Relaxed structures from a DFT study of Li on Ga's site in GaAl7N8 (Cm)

They can include metastable forms and reference structures, such as a clean host or a free molecule. Learned potentials proposed many of the starting structures, and made any amorphous part.

A periodic cell (Al56Ga7LiN64, charge -1, atomic moments summing to 0.7 μB), relaxed in r2SCAN:
128
Lattice="-10.0192 -6.2314 0.0014 10.0192 -6.2314 -0.0014 -0.0004 -6.2314 10.7936" pbc="T T T"
Al 0.014 -9.368 0.013
Ga -5.016 -9.34 0.002
N -1.906 -9.331 0
Li -9.827 -6.233 0.011
N -6.925 -6.231 0.003
Al -5.03 -6.231 0.005
Ga -0.004 -6.231 0.001
N 3.121 -6.231 0.002
Al 5.034 -6.231 0.001
N 7.912 -6.232 0
Ga -5.016 -3.121 0.002
N -1.906 -3.133 0
Al 0.014 -3.095 0.013
Al -2.467 -10.87 0.925
Al 2.451 -10.914 0.906
Al -7.568 -7.78 0.907
N -4.396 -7.753 0.927
Al -2.503 -7.787 0.905
N 0.613 -7.807 0.919
Al 2.504 -7.79 0.904
N 5.637 -7.761 0.925
Al 7.552 -7.825 0.924
N -4.396 -4.709 0.927
Al -2.503 -4.676 0.905
N 0.613 -4.655 0.919
Al 2.504 -4.673 0.904
N 5.637 -4.701 0.925
N 0.605 -10.811 0.961
N 0.605 -1.652 0.961
Al -5.005 -10.905 2.705
N -1.904 -10.898 2.718
Al 0.011 -10.906 2.683
N 3.113 -10.911 2.703
Al 5.004 -10.908 2.701
N -6.906 -7.784 2.704
Al -5.015 -7.785 2.702
N -1.898 -7.793 2.701
Al 0.007 -7.796 2.699
N 3.112 -7.788 2.702
Al 5.014 -7.788 2.704
N 8.116 -7.797 2.717
N -1.898 -4.671 2.701
Al 0.007 -4.667 2.7
N 3.112 -4.675 2.702
Al 0.011 -1.557 2.682
Al -2.485 -12.463 3.601
N 0.588 -12.463 3.61
Al 2.487 -12.463 3.589
Al 2.513 -9.355 3.597
Al -7.507 -9.34 3.599
N -4.418 -9.345 3.6
Al -2.511 -9.346 3.599
N 0.62 -9.344 3.577
N 5.602 -9.348 3.599
Al 7.508 -9.349 3.597
N -4.381 -6.231 3.562
Al -2.484 -6.232 3.598
N 0.591 -6.231 3.599
Al 2.494 -6.231 3.594
N 5.633 -6.231 3.564
N 0.62 -3.119 3.578
N -1.906 -12.463 5.406
Al 0.005 -12.462 5.398
N 3.053 -12.463 5.394
Ga 5.003 -12.462 5.395
N -1.964 -9.351 5.399
N -6.914 -9.347 5.404
Al -5.009 -9.346 5.4
Ga -0.006 -9.348 5.399
N 3.106 -9.346 5.403
Al 5.01 -9.347 5.399
N 8.055 -9.344 5.398
Ga 10.013 -9.345 5.398
N -1.905 -6.231 5.401
Al 0.008 -6.231 5.407
N 3.046 -6.231 5.398
Ga 4.998 -6.23 5.399
Al -2.505 -14.016 6.307
N 0.612 -13.985 6.325
Al 2.505 -14.022 6.304
Al -7.525 -10.901 6.313
N -4.399 -10.872 6.323
Al -2.505 -10.909 6.307
N 0.612 -10.94 6.324
Al 2.505 -10.903 6.304
N 5.624 -10.872 6.32
Al 7.52 -10.905 6.302
N -4.396 -7.821 6.321
Al -2.5 -7.79 6.303
N 0.605 -7.769 6.313
Al 2.494 -7.792 6.312
N 5.62 -7.82 6.321
N 0.605 -4.693 6.313
N -1.9 -14.012 8.099
Al 0.003 -14.019 8.103
N 3.115 -14.025 8.099
N -6.909 -10.9 8.102
Al -5.018 -10.905 8.103
N -1.9 -10.914 8.099
Al 0.003 -10.907 8.103
N 3.115 -10.901 8.098
Al 5.015 -10.9 8.099
N 8.116 -10.896 8.09
Al -5.004 -7.794 8.1
N -1.904 -7.799 8.091
Al 0.01 -7.769 8.116
N 3.111 -7.795 8.101
Al 5.002 -7.789 8.102
Al 0.01 -4.694 8.116
N 0.618 -6.232 8.885
Al -2.486 -15.574 8.996
N 0.589 -15.569 8.991
Al 2.489 -15.583 8.994
Al -7.557 -12.463 9.002
N -4.422 -12.462 8.998
Al -2.52 -12.463 8.995
N 0.629 -12.463 8.959
Al 2.526 -12.463 8.994
N 5.612 -12.463 8.989
Al 7.536 -12.463 8.955
Al -2.487 -9.352 8.996
N 0.589 -9.357 8.991
N -4.384 -9.349 8.96
Al 2.489 -9.343 8.994
N 5.635 -9.344 8.959
N 3.057 -15.579 10.792
N -1.959 -12.463 10.791
N 3.057 -9.347 10.792

A periodic cell (Al56Ga7LiN64, charge +1, atomic moments summing to 0.6 μB), relaxed in r2SCAN:
128
Lattice="-10.0192 -6.2314 0.0014 10.0192 -6.2314 -0.0014 -0.0004 -6.2314 10.7936" pbc="T T T"
N -1.908 -9.361 0.02
N 2.985 -9.401 0.034
Ga 4.982 -9.36 0.019
Ga -5.038 -9.334 0.02
N -1.957 -6.231 0.017
Ga -0.009 -6.231 0.009
N 3.098 -6.231 0.024
Al 5.035 -6.231 0.007
N -1.908 -3.102 0.02
N 2.986 -3.062 0.034
Al 2.622 -11.026 0.915
Al -2.526 -10.948 0.911
N -4.39 -7.756 0.94
Al -2.516 -7.792 0.94
N 0.612 -7.845 0.932
Al 2.523 -7.8 0.923
N 5.585 -7.779 0.942
Al -7.398 -7.669 0.916
Al 7.493 -7.747 0.91
N -4.39 -4.706 0.94
Al -2.516 -4.671 0.94
Al 2.523 -4.662 0.923
N 5.585 -4.683 0.942
N 0.612 -4.618 0.932
N 0.842 -11.754 1.247
N -9.177 -6.94 1.249
Al -5.025 -10.903 2.72
N -1.9 -10.917 2.71
N 3.134 -10.93 2.726
N -6.886 -7.764 2.727
Al -4.989 -7.783 2.729
N -1.898 -7.8 2.715
Al -0.007 -7.811 2.72
N 3.093 -7.792 2.715
Al 4.994 -7.791 2.719
N 8.119 -7.778 2.708
Al -4.988 -4.68 2.73
N -1.898 -4.663 2.715
Al -0.007 -4.652 2.72
N 3.093 -4.67 2.715
Al -0.026 -13.906 2.827
Al -0.027 -11.019 2.827
N 0.624 -9.398 3.511
N 0.624 -3.065 3.511
Al -2.517 -12.463 3.628
N -4.419 -9.35 3.611
Al -2.52 -9.357 3.604
Al 2.525 -9.366 3.598
Al -7.494 -9.328 3.599
N 5.601 -9.343 3.61
Al 7.5 -9.337 3.603
N -4.369 -6.231 3.583
Al -2.48 -6.231 3.616
N 0.583 -6.231 3.581
Al 2.489 -6.231 3.603
N 5.617 -6.231 3.573
Al 2.499 -12.463 3.659
N 0.597 -12.463 3.81
Ga -0.007 -15.564 5.387
Ga -5.025 -12.462 5.415
N -1.922 -12.463 5.437
N 3.072 -12.463 5.442
Ga 5.017 -12.462 5.421
N -1.957 -9.356 5.397
Ga -0.007 -9.361 5.387
N 3.099 -9.354 5.399
N -6.92 -9.341 5.401
Al -5.013 -9.345 5.41
Al 5.006 -9.348 5.408
N 8.062 -9.339 5.396
N -1.9 -6.231 5.407
Al 0.005 -6.231 5.396
N 3.042 -6.231 5.399
Al -0.02 -12.463 5.52
Al -2.518 -14.024 6.32
Al 2.514 -14.028 6.326
Al -7.52 -10.899 6.304
N -4.402 -10.868 6.33
Al -2.517 -10.901 6.32
Al 2.514 -10.897 6.325
N 5.623 -10.864 6.333
Al 7.516 -10.906 6.306
N -4.396 -7.829 6.334
Al -2.503 -7.788 6.307
N 0.606 -7.778 6.285
Al 2.499 -7.795 6.302
N 5.617 -7.825 6.328
N 0.606 -4.685 6.284
N 0.62 -14.006 6.358
N 0.619 -10.92 6.358
Al -5.014 -14.019 8.103
N -1.894 -14.031 8.119
Al -0.001 -14.023 8.096
N 3.097 -14.037 8.127
Al 4.998 -14.022 8.106
N -6.902 -10.896 8.09
Al -5.014 -10.906 8.103
N -1.894 -10.895 8.119
Al -0.001 -10.903 8.095
N 3.097 -10.89 8.127
Al 4.997 -10.903 8.106
N 8.109 -10.908 8.095
N -1.91 -7.786 8.097
N 3.118 -7.799 8.088
Al -0.004 -7.746 8.078
Al -0.004 -4.717 8.078
N 0.658 -6.232 8.853
Al -2.52 -15.6 8.984
N 0.592 -15.597 8.989
Al 2.503 -15.605 8.997
Al -7.524 -12.463 8.97
N -4.38 -12.463 8.975
Al -2.5 -12.463 8.988
N 0.616 -12.463 8.976
Al 2.53 -12.463 9.011
N 5.566 -12.463 8.984
Al 7.483 -12.463 9.004
N -4.406 -9.349 8.982
Al -2.52 -9.325 8.984
N 0.592 -9.329 8.989
Al 2.503 -9.321 8.997
N 5.613 -9.345 8.981
Li -0.208 -6.232 10.517
Al -0.101 -15.37 10.648
Al -0.101 -9.555 10.648
N -6.784 -12.463 10.723
Al -4.931 -12.463 10.768
N 7.936 -12.463 10.785

A periodic cell (Al28Ga3LiN32, charge +4), relaxed in HSE06 with forces of up to 0.56 eV/Å left:
64
Lattice="-5.0094 -6.2314 -5.3961 5.0094 -6.2314 5.3961 -5.0098 -6.2314 5.3975" pbc="T T T"
Al -4.993 -7.763 -2.71
Al -7.536 -9.379 -1.755
N -4.402 -9.329 -1.816
Al -2.541 -9.312 -1.777
N -4.423 -6.231 -1.786
Al -2.527 -6.231 -1.804
Al 0.002 -9.375 0.028
N -6.94 -9.346 0.004
Ga -5.023 -9.345 -0.037
N -1.915 -9.332 0.004
N -1.972 -6.231 -0.007
Ga -0.037 -6.231 -0.004
N -1.915 -3.13 0.004
Al 0.002 -3.087 0.028
N -6.956 -12.462 0.058
Al -5.012 -12.462 0.108
Li -8.99 -12.462 0.309
N -4.376 -10.933 0.941
N -4.416 -7.751 0.938
N 0.591 -7.805 0.899
Al -2.522 -7.743 0.902
Al -2.522 -4.72 0.902
N 0.591 -4.657 0.899
Al -7.504 -10.826 0.974
N 0.65 -10.797 0.972
N 0.651 -1.666 0.972
Al -2.588 -10.599 1.103
Al -5.173 -8.054 2.55
Al -0.025 -7.917 2.635
Al -0.025 -4.545 2.635
N -6.887 -14.03 2.735
N -1.902 -14.037 2.744
N -6.887 -10.895 2.735
N -1.902 -10.888 2.743
Al 0.016 -10.93 2.686
N -1.917 -7.811 2.692
N -1.917 -4.651 2.692
Al -5.017 -13.982 2.757
Al -5.017 -10.943 2.757
Al 2.191 -6.231 3.116
N -4.432 -15.591 3.607
N -4.372 -12.462 3.585
Al -2.49 -12.462 3.611
N 0.608 -9.364 3.58
Al 2.469 -9.381 3.619
N -4.433 -9.334 3.607
Al -2.527 -9.315 3.641
Al -1.862 -6.231 3.609
N 0.395 -6.231 3.593
N 4.28 -6.231 4.936
N -1.918 -12.463 5.411
Al -0.021 -12.462 5.384
N -1.931 -9.347 5.4
Ga -0.014 -9.348 5.359
Al -2.553 -14.035 6.21
Al -2.552 -10.89 6.21
N 0.594 -10.943 6.334
N 0.634 -7.761 6.337
Al -2.494 -7.867 6.37
Al 2.421 -8.095 6.499
Al -0.163 -10.639 7.946
N -1.994 -14.029 8.067
N -1.994 -10.896 8.067
N -0.164 -12.462 9.377

A periodic cell (Al28Ga3LiN32, charge +1, net moment 1 μB), relaxed in HSE06 with forces of up to 0.16 eV/Å left:
64
Lattice="-5.0094 -6.2314 -5.3961 5.0094 -6.2314 5.3961 -5.0098 -6.2314 5.3975" pbc="T T T"
N -4.157 -6.929 -4.159
N -4.156 -5.529 -4.158
Al -5.033 -7.676 -2.583
N -4.407 -9.307 -1.888
Al -7.517 -9.355 -1.815
Al -2.515 -9.346 -1.841
Al -2.526 -6.229 -1.766
N -4.423 -6.229 -1.597
N -7.026 -9.392 0.008
Ga -5.039 -9.347 -0.019
N -1.917 -9.345 -0.011
N -1.95 -6.229 0.028
Ga -0.014 -6.229 -0.004
N -1.917 -3.112 -0.011
Al -7.387 -11.023 0.889
N -4.397 -10.91 0.898
Al -2.497 -10.934 0.887
N -4.428 -7.797 0.927
Al -2.547 -7.786 0.925
N 0.606 -7.846 0.906
Al -2.547 -4.672 0.925
N 0.606 -4.612 0.906
N -6.893 -14.002 2.717
Al -4.999 -14.001 2.657
N -1.899 -14.013 2.701
N -6.893 -10.919 2.717
Al -4.999 -10.92 2.657
N -1.899 -10.908 2.701
Al -5.013 -7.76 2.711
N -1.902 -7.805 2.685
Al -0.021 -7.799 2.688
N -1.903 -4.653 2.685
Al -0.021 -4.659 2.688
Al -0.023 -11.014 2.814
N 0.602 -9.382 3.508
N -4.356 -6.229 3.463
N 0.603 -6.229 3.505
N -4.415 -15.567 3.572
N -4.391 -12.46 3.559
Al -2.5 -12.46 3.609
N -4.414 -9.354 3.572
Al -2.507 -9.335 3.582
Al 2.495 -9.344 3.555
Al -2.511 -6.229 3.575
Al 2.501 -6.229 3.576
Al -5.126 -15.342 5.22
Al -5.126 -9.579 5.22
N -1.748 -6.229 5.313
Al 0.132 -6.229 5.329
N -1.943 -12.46 5.422
N -2.017 -9.297 5.404
Ga -0.03 -9.342 5.377
N 2.927 -6.229 5.367
Al -0.035 -12.46 5.514
Al -2.503 -14.038 6.307
Al -2.503 -10.883 6.307
N 0.581 -10.893 6.323
N 0.612 -7.78 6.294
Al 2.512 -7.755 6.283
Al -2.377 -7.666 6.285
N -1.909 -14.029 8.086
N -1.909 -10.891 8.086
Al -0.004 -10.929 8.107
Li -0.205 -12.462 10.52

A periodic cell (Al28Ga3LiN32, charge -2), relaxed in HSE06 with forces of up to 0.10 eV/Å left:
64
Lattice="-5.0094 -6.2314 -5.3961 5.0094 -6.2314 5.3961 -5.0098 -6.2314 5.3975" pbc="T T T"
Al -4.991 -7.787 -2.731
N -4.384 -9.354 -1.826
Al -2.485 -9.342 -1.804
N -4.415 -6.23 -1.789
Al -2.515 -6.23 -1.809
Al -2.485 -3.116 -1.804
Li -10.017 -12.46 0.001
Ga -5.014 -9.353 0.001
N -6.962 -9.347 -0.007
N -1.904 -9.338 -0.002
Al -5.002 -6.23 0.007
N -1.963 -6.23 0
Ga -0.007 -6.23 -0.008
N -1.904 -3.121 -0.003
Al -7.553 -10.921 0.897
N -4.389 -10.922 0.931
Al -2.466 -10.929 0.886
N -4.397 -7.768 0.91
Al -2.503 -7.798 0.909
N 0.614 -7.807 0.904
Al -2.503 -4.661 0.909
N 0.614 -4.653 0.904
N 0.637 -10.811 0.957
N 0.637 -1.65 0.957
N -6.9 -14.009 2.705
Al -5.003 -14.025 2.698
N -1.896 -14.024 2.708
N -6.9 -10.913 2.705
Al -5.003 -10.898 2.698
N -1.896 -10.898 2.708
Al 0.018 -10.904 2.665
Al -4.993 -7.756 2.721
N -1.887 -7.797 2.698
Al 0.011 -7.789 2.692
N -1.887 -4.663 2.698
Al 0.011 -4.671 2.691
N -4.356 -6.23 3.479
N -4.412 -15.574 3.595
Al -2.509 -15.577 3.588
N -4.38 -12.461 3.555
Al -2.476 -12.461 3.589
N -4.412 -9.348 3.594
Al -2.509 -9.345 3.588
N 0.626 -9.338 3.57
Al -2.524 -6.23 3.605
N 0.596 -6.23 3.572
Al 2.528 -6.229 3.619
Al -4.994 -15.614 5.412
N -1.904 -12.461 5.399
Al -4.995 -9.308 5.412
N -1.952 -9.344 5.389
Ga -0.005 -9.337 5.397
N -1.872 -6.23 5.396
Al 0.046 -6.23 5.395
N 2.97 -6.23 5.388
Al -2.501 -14.023 6.301
Al -2.502 -10.899 6.301
N 0.612 -10.924 6.306
Al -2.544 -7.77 6.293
N 0.62 -7.769 6.327
Al 2.543 -7.761 6.282
N -1.9 -14.024 8.089
N -1.9 -10.898 8.089
Al 0.016 -10.934 8.117

A periodic cell (Al28Ga3LiN32, charge -1, net moment 1 μB), relaxed in HSE06 with forces of up to 0.12 eV/Å left:
64
Lattice="-5.0094 -6.2314 -5.3961 5.0094 -6.2314 5.3961 -5.0098 -6.2314 5.3975" pbc="T T T"
Al -4.992 -7.791 -2.72
Al -7.515 -9.357 -1.802
N -4.377 -9.352 -1.826
Al -2.481 -9.342 -1.809
N -4.414 -6.231 -1.798
Al -2.513 -6.23 -1.809
Al -2.482 -3.118 -1.809
N -6.912 -12.461 0.003
N -2.124 -12.461 0.001
N -6.955 -9.353 -0.005
Ga -5.007 -9.351 -0.004
N -1.895 -9.329 -0.006
Al -4.996 -6.23 0.001
N -1.955 -6.23 -0.005
N -1.895 -3.131 -0.007
Al -7.56 -10.91 0.9
N -4.377 -10.94 0.92
Al -2.472 -10.851 0.929
N -4.392 -7.768 0.906
Al -2.499 -7.787 0.907
N 0.62 -7.803 0.909
Al -2.5 -4.673 0.907
N 0.62 -4.658 0.91
N 0.611 -10.817 0.951
N 0.612 -1.642 0.952
N -6.903 -14.01 2.697
Al -5.003 -14.022 2.701
N -1.896 -14.027 2.715
N -6.902 -10.913 2.697
Al -5.002 -10.9 2.7
N -1.895 -10.895 2.717
Al 0.018 -10.901 2.676
Al -4.986 -7.768 2.71
N -1.884 -7.787 2.699
Al 0.016 -7.794 2.692
N -1.885 -4.673 2.698
Al 0.014 -4.664 2.693
N -4.38 -6.23 3.485
Al 2.521 -6.231 3.539
N -4.408 -15.572 3.591
N -4.381 -12.461 3.552
Al -2.481 -12.461 3.597
N -4.408 -9.351 3.593
Al -2.506 -9.333 3.595
N 0.632 -9.338 3.57
Al -2.532 -6.23 3.598
N 0.609 -6.229 3.592
Al -4.986 -15.598 5.407
Ga -5.012 -12.462 5.389
N -1.899 -12.461 5.4
Al -4.986 -9.325 5.409
N -1.945 -9.338 5.392
Ga 0.003 -9.341 5.392
Li -4.8 -6.23 5.393
Al 0 -6.23 5.394
Al -2.496 -14.026 6.293
Al -2.496 -10.897 6.294
N 0.617 -10.924 6.302
Al -2.55 -7.781 6.296
N 0.632 -7.752 6.317
Al 2.537 -7.841 6.324
N -1.891 -14.024 8.084
N -1.892 -10.899 8.086
Al 0.023 -10.924 8.106

A periodic cell (Al28Ga3LiN32, net moment 2 μB), relaxed in HSE06 with forces of up to 0.14 eV/Å left:
64
Lattice="-5.0094 -6.2314 -5.3961 5.0094 -6.2314 5.3961 -5.0098 -6.2314 5.3975" pbc="T T T"
Al -5.015 -7.782 -2.663
Al -7.523 -9.359 -1.798
N -4.381 -9.35 -1.833
Al -2.486 -9.343 -1.809
N -4.415 -6.228 -1.786
Al -2.51 -6.229 -1.801
Al -2.488 -3.117 -1.811
N -2.085 -12.461 0.011
N -6.963 -9.357 0
Ga -5.01 -9.351 -0.004
N -1.903 -9.339 -0.003
Al -4.999 -6.229 0.015
N -1.952 -6.229 -0.001
N -1.904 -3.119 -0.003
Al -7.504 -10.921 0.905
N -4.386 -10.936 0.92
Al -2.489 -10.861 0.933
N -4.396 -7.773 0.902
Al -2.505 -7.785 0.907
N 0.616 -7.821 0.913
Al -2.505 -4.674 0.908
N 0.617 -4.635 0.914
N 0.628 -10.807 0.981
N 0.635 -1.664 0.985
N -6.901 -14.009 2.702
Al -5 -14.016 2.703
N -1.9 -14.026 2.718
N -6.901 -10.913 2.701
Al -5 -10.906 2.7
N -1.9 -10.895 2.719
Al -0.003 -10.906 2.726
Al -4.992 -7.766 2.697
N -1.888 -7.793 2.697
Al 0.008 -7.794 2.697
N -1.888 -4.666 2.697
Al 0.008 -4.666 2.698
N -4.374 -6.232 3.476
Al 2.528 -6.23 3.543
N -4.416 -15.576 3.588
N -4.383 -12.461 3.561
Al -2.49 -12.46 3.605
N -4.415 -9.347 3.586
Al -2.512 -9.332 3.597
N 0.627 -9.34 3.565
Al -2.527 -6.23 3.583
N 0.615 -6.23 3.587
Li -4.895 -6.227 5.288
Al -5.016 -15.583 5.376
Ga -5.016 -12.461 5.39
N -1.901 -12.461 5.404
Al -5.019 -9.345 5.368
N -1.954 -9.334 5.397
Ga 0 -9.34 5.392
N -1.894 -6.229 5.388
Al 0.018 -6.229 5.387
Al -2.496 -14.025 6.296
Al -2.495 -10.897 6.297
N 0.612 -10.918 6.3
Al -2.483 -7.768 6.301
N 0.622 -7.754 6.317
Al 2.518 -7.829 6.33
N -1.895 -14.026 8.086
N -1.894 -10.896 8.087
Al 0.018 -10.926 8.097

A periodic cell (Al28Ga3LiN32, charge +2), relaxed in HSE06 with forces of up to 0.46 eV/Å left:
64
Lattice="-5.0094 -6.2314 -5.3961 5.0094 -6.2314 5.3961 -5.0098 -6.2314 5.3975" pbc="T T T"
N -4.077 -6.869 -4.091
N -4.08 -5.597 -4.093
Al -5.066 -7.697 -2.516
N -4.411 -9.313 -1.884
Al -2.524 -9.353 -1.849
Al -2.518 -6.23 -1.749
N -4.425 -6.231 -1.592
N -7.016 -9.378 -0.006
Ga -5.029 -9.338 -0.016
N -1.927 -9.344 -0.017
N -1.946 -6.23 0.031
Ga -0.008 -6.228 0.01
N -1.928 -3.116 -0.018
Al -7.287 -10.999 0.859
N -4.412 -10.914 0.895
Al -2.512 -10.929 0.883
N -4.429 -7.792 0.935
Al -2.553 -7.783 0.929
N 0.607 -7.843 0.91
Al -2.552 -4.675 0.928
N 0.607 -4.613 0.91
N -6.915 -13.998 2.703
Al -5.001 -13.995 2.652
N -1.906 -14.013 2.693
N -6.916 -10.925 2.703
Al -5.002 -10.926 2.653
N -1.907 -10.909 2.693
Al -5.018 -7.76 2.716
N -1.907 -7.808 2.683
Al -0.026 -7.797 2.688
N -1.907 -4.652 2.683
Al -0.026 -4.662 2.688
Al -0.057 -10.996 2.879
N 0.598 -9.379 3.509
Al 2.485 -9.338 3.547
N -4.355 -6.228 3.481
N 0.606 -6.23 3.499
N -4.425 -15.561 3.569
Al -2.517 -15.589 3.575
N -4.404 -12.461 3.561
Al -2.514 -12.461 3.607
N -4.425 -9.362 3.569
Al -2.517 -9.334 3.576
Al -2.508 -6.23 3.56
Al 2.499 -6.23 3.568
Al -5.155 -15.279 5.194
Al -5.154 -9.636 5.196
N -1.737 -6.23 5.295
Al 0.145 -6.23 5.313
N -1.945 -12.461 5.413
Ga -0.018 -9.353 5.378
N -2.005 -9.313 5.39
N 2.93 -6.229 5.371
Al -0.042 -12.461 5.526
Al -2.503 -14.033 6.305
Al -2.503 -10.889 6.305
N 0.581 -10.898 6.328
N 0.599 -7.778 6.29
Al 2.501 -7.761 6.278
Al -2.277 -7.693 6.254
N -1.911 -14.031 8.083
N -1.91 -10.892 8.083
Al -0.007 -10.929 8.107
Li -0.244 -12.419 10.477

A periodic cell (Al28Ga3LiN32, charge +3, net moment 1 μB), relaxed in HSE06 with forces of up to 0.22 eV/Å left:
64
Lattice="-5.0094 -6.2314 -5.3961 5.0094 -6.2314 5.3961 -5.0098 -6.2314 5.3975" pbc="T T T"
Al -5 -7.8 -2.724
N -4.392 -9.348 -1.827
Al -2.525 -9.332 -1.811
N -4.429 -6.254 -1.752
Al -2.525 -6.25 -1.781
Al -2.513 -3.145 -1.756
Ga -4.999 -9.33 -0.051
N -6.973 -9.361 -0.006
N -1.93 -9.351 0.013
N -1.969 -6.244 0.018
Ga -0.029 -6.222 0.013
N -1.913 -3.139 0.018
Al -0.002 -3.102 0.06
Al -7.044 -10.962 0.901
Al -2.554 -10.914 0.9
N 0.592 -7.874 0.907
Al -2.513 -7.781 0.931
Al -2.505 -4.684 0.922
N 0.604 -4.67 0.914
N -4.486 -10.892 0.965
N -4.405 -7.766 0.956
N 0.636 -1.634 0.954
Al -5.161 -8.103 2.559
N -6.922 -14.012 2.718
N -1.885 -14.015 2.704
Al -5.041 -13.931 2.657
N -6.92 -10.917 2.729
N -1.925 -10.902 2.7
N -1.915 -7.809 2.716
Al 0.001 -7.846 2.671
N -1.902 -4.655 2.72
Al 0.02 -4.637 2.671
Al -4.996 -10.934 2.775
Al -0.145 -10.935 3.069
N -4.426 -15.45 3.525
N 0.507 -6.25 3.54
Al -2.508 -15.541 3.57
N -4.389 -12.458 3.592
Al -2.511 -12.502 3.606
N -4.432 -9.352 3.634
N 0.613 -9.371 3.565
Al -2.54 -9.333 3.625
Al 2.446 -6.225 3.602
Al -2.023 -6.235 3.652
N -4.15 -5.495 4.263
Al -5.117 -15.395 5.222
N -4.173 -17.386 5.281
N -1.917 -12.486 5.41
N -1.953 -9.372 5.398
Ga -0.027 -9.333 5.432
N -1.727 -6.309 5.448
Al 0.197 -6.276 5.415
N 2.828 -6.234 5.394
Al -0.025 -12.487 5.459
Li 4.632 -6.567 5.588
Al -2.539 -14.037 6.284
Al -2.528 -10.923 6.288
Al -2.534 -7.803 6.314
N 0.624 -7.814 6.334
Al 2.493 -7.815 6.316
N 0.602 -10.959 6.351
Al -0.096 -10.665 8.013
N -1.939 -14.028 8.107
N -1.916 -10.914 8.105

A periodic cell (Al28Ga3LiN32, charge +4), relaxed in DD-RSH-CAM with forces of up to 0.26 eV/Å left:
64
Lattice="-5.0094 -6.2314 -5.3961 5.0094 -6.2314 5.3961 -5.0098 -6.2314 5.3975" pbc="T T T"
Al -4.984 -7.772 -2.707
Al -7.528 -9.386 -1.754
N -4.39 -9.335 -1.818
Al -2.535 -9.309 -1.78
N -4.421 -6.231 -1.784
Al -2.524 -6.231 -1.803
Al -2.535 -3.154 -1.78
N -6.934 -9.354 -0.001
Ga -5.017 -9.355 -0.045
Al 0.011 -9.376 0.037
N -1.909 -9.332 0.006
N -1.97 -6.231 -0.007
Ga -0.03 -6.231 -0.008
N -1.909 -3.13 0.006
Al 0.011 -3.086 0.036
N -6.934 -12.462 0.06
Al -4.99 -12.462 0.101
Li -9.097 -12.463 0.37
N -4.367 -10.934 0.945
N -4.408 -7.754 0.933
N 0.599 -7.802 0.898
Al -2.515 -7.739 0.901
Al -2.515 -4.723 0.901
N 0.599 -4.66 0.898
Al -7.504 -10.835 0.971
N 0.667 -10.774 0.991
N 0.667 -1.688 0.991
Al -2.588 -10.581 1.116
Al -5.178 -8.098 2.52
Al -0.016 -7.919 2.632
Al -0.016 -4.543 2.633
N -6.877 -14.027 2.736
N -1.896 -14.043 2.748
N -6.877 -10.898 2.736
N -1.896 -10.882 2.748
Al 0.025 -10.921 2.689
N -1.907 -7.805 2.69
N -1.907 -4.657 2.69
Al -5.012 -13.977 2.758
Al -5.012 -10.948 2.758
Al 2.192 -6.231 3.063
N -4.426 -15.591 3.608
N -4.365 -12.462 3.582
Al -2.484 -12.462 3.606
N 0.619 -9.359 3.579
N -4.426 -9.334 3.608
Al -2.519 -9.308 3.642
Al -1.851 -6.231 3.617
N 0.415 -6.231 3.582
N 4.099 -6.231 4.952
N -1.917 -12.462 5.407
Al -0.019 -12.462 5.384
N -1.925 -9.339 5.395
Ga -0.008 -9.339 5.351
Al -2.548 -14.045 6.196
Al -2.548 -10.88 6.196
N 0.601 -10.94 6.329
N 0.643 -7.759 6.341
Al -2.494 -7.858 6.367
Al 2.422 -8.112 6.512
Al -0.169 -10.596 7.917
N -1.986 -14.035 8.048
N -1.986 -10.89 8.048
N -0.303 -12.463 9.446

A periodic cell (Al28Ga3LiN32, charge +1, net moment 1 μB), relaxed in DD-RSH-CAM with forces of up to 0.30 eV/Å left:
64
Lattice="-5.0094 -6.2314 -5.3961 5.0094 -6.2314 5.3961 -5.0098 -6.2314 5.3975" pbc="T T T"
N -4.148 -6.928 -4.145
N -4.147 -5.531 -4.145
Al -5.032 -7.671 -2.578
N -4.406 -9.306 -1.89
Al -7.517 -9.355 -1.814
Al -2.516 -9.345 -1.845
Al -2.526 -6.229 -1.766
N -4.424 -6.229 -1.592
N -7.026 -9.394 0.009
Ga -5.036 -9.347 -0.018
N -1.92 -9.342 -0.014
N -1.951 -6.229 0.027
Ga -0.012 -6.229 -0.004
N -1.92 -3.115 -0.014
Al -7.384 -11.026 0.892
N -4.396 -10.914 0.898
Al -2.498 -10.935 0.885
N -4.429 -7.793 0.929
Al -2.549 -7.784 0.927
N 0.603 -7.847 0.904
Al -2.549 -4.674 0.927
N 0.603 -4.611 0.904
N -6.888 -14.002 2.719
Al -4.997 -13.998 2.654
N -1.898 -14.012 2.701
N -6.888 -10.919 2.719
Al -4.996 -10.923 2.654
N -1.897 -10.908 2.701
Al -5.013 -7.76 2.711
N -1.903 -7.805 2.685
Al -0.022 -7.802 2.687
N -1.903 -4.653 2.685
Al -0.022 -4.657 2.686
Al -0.022 -11.018 2.818
N 0.603 -9.384 3.506
N -4.356 -6.229 3.461
N 0.601 -6.229 3.503
N -4.415 -15.565 3.57
N -4.388 -12.46 3.557
Al -2.499 -12.46 3.608
N -4.415 -9.356 3.57
Al -2.507 -9.334 3.582
Al 2.494 -9.345 3.551
Al -2.512 -6.229 3.575
Al 2.498 -6.229 3.576
Al -5.136 -15.325 5.208
Al -5.136 -9.596 5.208
N -1.748 -6.229 5.316
Al 0.129 -6.229 5.328
N -1.944 -12.461 5.423
N -2.016 -9.296 5.405
Ga -0.027 -9.342 5.378
N 2.924 -6.229 5.366
Al -0.034 -12.46 5.514
Al -2.505 -14.04 6.307
Al -2.505 -10.881 6.307
N 0.58 -10.896 6.326
N 0.614 -7.776 6.294
Al 2.511 -7.755 6.281
Al -2.375 -7.663 6.288
N -1.91 -14.029 8.085
N -1.911 -10.892 8.085
Al -0.004 -10.93 8.107
Li -0.201 -12.462 10.526
